Calculated properties

According to r2SCAN+rVV10, the etch step (*N)2(*NH)Si(CH3) + HF(g) → (*N)2(*NH)SiF + CH4(g) (HF replacing CH3) on NH2/NH-terminated β-Si3N4(0001) (6.0 NH2/nm², 6.0 NH/nm²) (1.50 nm² cell) has a length of the newly formed Si–F bond in the product of 1.62 Å.